Calculated properties

Crystal, Space group, Method, Result
Ti5Ta4Nb2, P-1, r2SCAN, mean atoms-in-molecules (AIM) charge on Ti 0.57 e; mean atoms-in-molecules (AIM) charge on Ta -0.51 e; mean atoms-in-molecules (AIM) charge on Nb -0.42 e
Co5Pd, C2/m, r2SCAN, total magnetic moment per atom 1.64 μ_B/atom
Y5PtAu4, P4/mmm, r2SCAN, average atomic basin volume of yttrium from Bader analysis 15.3 Å³; average atomic basin volume of platinum from Bader analysis 29.3 Å³; average atomic basin volume of gold from Bader analysis 30.1 Å³
Rb2MnH5, P4/mmm, r2SCAN shifted to the HSE06 gap, long-wavelength limit of the optical refractive index n∞ 1.78; clamped-ion dielectric permittivity ε(∞) 3.17; n at 589 nm 1.89; static electronic birefringence 0.205; birefringence value (Δn) at λ = 589 nm 0.312; direct absorption edge (α = 1 μm⁻¹) 2.50 eV
Sr2Ag12In5, R-3m, r2SCAN, interband contribution to ε2 at 3 eV 6.8; interband contribution to ε2 at 5 eV 4.0
U2Mn2C3, C2/m, r2SCAN, density of states at the Fermi level with spin-orbit coupling 0.66 per eV per atom
Sr2CoScAsO3, P4/nmm, r2SCAN, mean atoms-in-molecules (AIM) charge on Sr 1.55 e; mean atoms-in-molecules (AIM) charge on Co 0.08 e; mean atoms-in-molecules (AIM) charge on Sc 1.99 e; mean atoms-in-molecules (AIM) charge on As -0.80 e; mean atoms-in-molecules (AIM) charge on O -1.46 e
ErNi3Al9, R32, r2SCAN, bulk modulus B 115 GPa